DFT results

r²SCAN+rVV10 gives a (001)-oriented TiGeSi surface in C2/c, no. 15 (6.5 Å film) a computed band gap of 0.0 eV.

DFT-PBE gives an isolated sheet of Ga6Se5S a computed band gap of 1.8 eV.